First-principles data

compound	space group	theory	V/N [A^3/atom]
Co4Ag4CuRu3	Cm	r²SCAN	14.1
Mg3ZnGa4	Immm	MACE-MPA-0 (machine-learned potential)	19.3
In3Ga3Al2P2As6	C2	PET-OMat-S (machine-learned potential)	25.0
Ca2BiF	P4/nmm	HSE06	24.4